1. Hf2Ni2Al [No. 127], (100) facet, 7.0-Å-thick slab: PBE density of states within about 0.2 eV of the Fermi level 0.778 states/eV per atom
2. ZrTi2N3 [I4/mmm]: optB88-vdW density of states within about 0.4 eV of the Fermi level 0.400 states/eV per atom
3. La3ScGe3 [No. 187]: PBE shear modulus (Hill average) 26.60 GPa, Young's modulus (Hill average) 68.84 GPa, elastic constant C11 95.82 GPa, elastic constant C12 51.07 GPa, elastic constant C13 40.40 GPa, elastic constant C33 62.69 GPa
4. rock salt TaC [No. 225], (110) facet, 7.9-Å-thick slab: PBE work function 4.02 eV [experimental value: TaC (Fm-3m): work function = 3.93 eV (298 K)]
5. AuCuAl4 [I422], (100) surface, 9.2 Å film: PBE+D3 density of states within about 0.2 eV of the Fermi level 0.351 states/eV per atom
6. ScRu3C [Pm-3m], Hf substituting for Sc, 25% Hf: PBE lattice constant a 4.076 Å, mean distance from the doped site to its 12 nearest neighbours 2.864 Å, change in volume per atom -0.005 %
7. ilmenite-type ZnGeO3 [R-3]: PBE mean electronic relative permittivity 4.494, long-wavelength refractive index (mean over directions) 2.120, birefringence (extraordinary less ordinary index) -0.043
8. WMoAl10 [No. 149], neutral tungsten-on-aluminum antisite (site 4 of 5), 36-atom host supercell, chemical potentials taken from the elemental phases: PBE formation energy 0.93 eV